Simulation summary

- TiSeTe, isolated sheet: DFT (PBEsol) formation energy per atom -0.8 eV atom⁻¹
- GaAl<sub>7</sub>P<sub>8</sub> (space group R3m): PBE+D3 formation energy per atom -0.6 eV atom⁻¹
- MgGaSe2I (space group P2/m): DFT (PBEsol) formation energy per atom -0.6 eV atom⁻¹
- Li<sub>3</sub>Cr<sub>2</sub>Zn<sub>3</sub> (space group P4mm): DFT (PBE) formation energy per atom 0.2 eV atom⁻¹
- InGaBiI (space group P6<sub>3</sub>mc): DFT (PBE) formation energy per atom -0.1 eV atom⁻¹
- ZrTi<sub>2</sub>NbSi<sub>8</sub> (space group Pmm2): WC (remark: doubtful: it includes the strain energy of another functional's geometry) formation energy per atom -0.6 eV atom⁻¹
- ZrPtS<sub>4</sub> (space group P2/c): PET-OMAD-S+D3(BJ) (machine-learned potential) formation energy per atom -1.0 eV atom⁻¹
- Ni6Li6Zn2SnGe (space group Fmm2): DFT (PBE) formation energy per atom -0.1 eV atom⁻¹
- LuScSi<sub>2</sub>O<sub>7</sub> (space group C2): DFT (PBEsol) (remark: doubtful: it includes the strain energy of another functional's geometry) formation energy per atom -3.2 eV atom⁻¹
- Pb<sub>2</sub>ZrSnO<sub>6</sub> (space group P4/mmm): DFT (LDA) formation energy per atom -2.1 eV atom⁻¹
- YGaAlN3 (space group Cm), Cm order with 29% unlike pairs: PW91 (remark: doubtful: it includes the strain energy of another functional's geometry) formation energy per atom -1.3 eV atom⁻¹
- La<sub>2</sub>LuAlO<sub>6</sub> (space group R3): DFT (r2SCAN) (remark: doubtful: it includes the strain energy of another functional's geometry) formation energy per atom -3.5 eV atom⁻¹
- Hg<sub>5</sub>S<sub>4</sub>Te (space group I-4m2): DFT (r2SCAN) formation energy per atom -0.2 eV atom⁻¹
- ZnSnO2 (space group Pmm2): PBE+D3(BJ) formation energy per atom -1.1 eV atom⁻¹
- LuYAl2O6 (space group R32, no. 155): DFT (PBE) formation energy per atom -3.3 eV atom⁻¹
- Cu<sub>2</sub>CdGeO<sub>4</sub> (space group P-3m1): PBE+D3(BJ) formation energy per atom -0.6 eV atom⁻¹
- SnSi<sub>4</sub>C<sub>5</sub> (space group R3m): WC (remark: doubtful: it includes the strain energy of another functional's geometry) formation energy per atom 0.1 eV atom⁻¹
- Ti5CN4 (space group R-3m): DFT (LDA) formation energy per atom -1.9 eV atom⁻¹
- AgSn<sub>3</sub> (space group P-6m2): DFT (PBE) formation energy per atom 0.1 eV atom⁻¹
- HfPt<sub>6</sub>Si<sub>6</sub> (space group P6/mmm): DFT (PBEsol) formation energy per atom -0.4 eV atom⁻¹
- Ga<sub>2</sub>TeSe (space group P-6m2), P-6m2 order with 35% unlike pairs: PBE+rVV10L (remark: doubtful: it includes the strain energy of another functional's geometry) formation energy per atom -0.4 eV atom⁻¹
- K<sub>4</sub>Br<sub>3</sub>Cl (space group Im-3m): DFT (PBEsol) formation energy per atom -1.8 eV atom⁻¹
- AuLuCl<sub>4</sub> (space group C2/m): RPBE (remark: doubtful: it includes the strain energy of another functional's geometry) formation energy per atom -1.4 eV atom⁻¹
- Ti<sub>2</sub>NbMoS<sub>8</sub> (space group C2/m): MACE-MPA-0 (machine-learned potential) formation energy per atom -1.0 eV atom⁻¹
- HfTlAlAs2 (space group P-4m2): PET-OMAD-S (machine-learned potential) formation energy per atom -0.1 eV atom⁻¹
- Mg<sub>7</sub>S<sub>3</sub>Se<sub>2</sub>Te<sub>2</sub> (space group Imm2): DFT (PBE) formation energy per atom -1.2 eV atom⁻¹
- AlSr<sub>2</sub>VO<sub>6</sub> (space group P4/mmm): DFT (PBE) formation energy per atom -2.8 eV atom⁻¹
- TiNiGe (space group P4/nmm): DFT (PBE) formation energy per atom -0.6 eV atom⁻¹
- Fe<sub>2</sub>CoNi (space group P2/m): DFT (PBEsol) formation energy per atom 0.0 eV atom⁻¹
- RuFe<sub>2</sub>Pd (space group P4/mmm): DFT (PBE) (remark: doubtful) formation energy per atom 0.1 eV atom⁻¹
- SeS (space group C2), C2 order with 33% unlike pairs: PBE+D3(BJ) formation energy per atom 0.0 eV atom⁻¹
- Pb<sub>2</sub>ScNbO<sub>6</sub> (space group P4/mmm): r²SCAN+rVV10 (remark: doubtful: it includes the strain energy of another functional's geometry) formation energy per atom -2.5 eV atom⁻¹